CHF=CF → CHFC + F (gas phase), parent molecule: 1,2-difluorovinyl radical
functional: r²SCAN-D4//ωB97X-D3(BJ)
remark: not checked against measurements
ΔE_diss(0 K): 4.79 eV

reaction SbOF₂(g) → SbOF(g) + F(g)
functional: PBE0-D3(BJ)//ωB97X-D3(BJ)
remark: not checked against measurements
ΔE_diss(0 K): 3.05 eV

reaction InHCl(g) → InH(g) + Cl(g)
functional: r²SCAN-D4//ωB97X-D3(BJ)
remark: not checked against measurements
ΔE_diss(0 K): 2.93 eV

the gas-phase dissociation Mo(SiMe3)F5 → MoF5 + SiMe3
functional: r²SCAN-D4//ωB97X-D3(BJ)
remark: not checked against measurements; the neutral has a lower form
ΔE_diss(0 K): 1.52 eV

gas-phase dissociation CrCp2 → CrCp + Cp
functional: B2GP-PLYP-D3(BJ)//ωB97X-D3(BJ)
remark: not checked against measurements
ΔE_diss(0 K): 3.95 eV

reaction SiBr₂(g) → SiBr(g) + Br(g)
functional: PBE0-D3(BJ)//ωB97X-D3(BJ)
remark: not checked against measurements
ΔE_diss(0 K): 3.69 eV

TiCl₃(OAc) → TiCl₃ + OAc (gas phase)
functional: B2GP-PLYP-D3(BJ)//ωB97X-D3(BJ)
remark: not checked against measurements
ΔE_diss(0 K): 4.21 eV

the gas-phase dissociation Mg(SH)2 → Mg(SH) + SH
functional: B2GP-PLYP-D3(BJ)//ωB97X-D3(BJ)
remark: not checked against measurements
ΔE_diss(0 K): 3.48 eV

gas-phase dissociation ZrF(NMe2) → Zr(NMe2) + F
functional: PBE0-D3(BJ)//ωB97X-D3(BJ)
remark: not checked against measurements; a ground state's spin is unsure
ΔE_diss(0 K): 6.76 eV

reaction SiClBr₂(g) → SiBr₂(g) + Cl(g)
functional: B2GP-PLYP-D3(BJ)//ωB97X-D3(BJ)
remark: not checked against measurements
ΔE_diss(0 K): 2.86 eV

reaction SnH₃(NiPr₂)(g) → SnH₂(NiPr₂)(g) + H(g)
functional: PBE0-D3(BJ)//ωB97X-D3(BJ)
remark: not checked against measurements
ΔE_diss(0 K): 2.84 eV

gas-phase dissociation SiMe2(OEt) → SiMe(OEt) + CH3
functional: B2GP-PLYP-D3(BJ)//ωB97X-D3(BJ)
remark: not checked against measurements
ΔE_diss(0 K): 2.18 eV

gas-phase dissociation BCl(OiPr) → B(OiPr) + Cl
functional: CCSD(T)//ωB97X-D3(BJ)
remark: not checked against measurements
ΔE_diss(0 K): 3.05 eV

gas-phase dissociation SnMe3(SiH3) → SnMe2(SiH3) + CH3
functional: PBE0-D3(BJ)//ωB97X-D3(BJ)
remark: not checked against measurements
ΔE_diss(0 K): 2.81 eV

gas-phase dissociation pyrazine → C4H3N2 (SMILES [c]1cnccn1) + H
functional: PBE0-D3(BJ)//ωB97X-D3(BJ)
remark: not checked against measurements
ΔE_diss(0 K): 4.44 eV

gas-phase dissociation ReO(OMe) → Re(OMe) + O
functional: ωB97M-V//ωB97X-D3(BJ)
remark: not checked against measurements
ΔE_diss(0 K): 6.90 eV